According to HSE06 on r2SCAN geometries, an O atom (bonded to 1 In and 2 Ga; 3.93 Å from the defect) at an O vacancy holding one H (charge -1; as H on metal; the missing O was bonded to 3 Ga; nearest metals Ga at 1.6 Å, Ga at 2.1 Å, Ga at 2.9 Å, In at 3.1 Å and In at 3.4 Å) in amorphous indium gallium oxide with an atomic In:Ga ratio of 1:2 (remark: such values missed their lab check; a learned potential made the glass; metals trap two of the electrons, and in HSE06 such forms are almost never as stable as charge +1; includes a lasting rearrangement of the glass) has a ¹⁷O quadrupole coupling C_Q (eQV_zz/h) of 5.06 MHz.